Computed values

trigonal TiCo₂P₂ [P3̄m1, trigonal] | DFT (LDA) | computed E_gap: 0.0 eV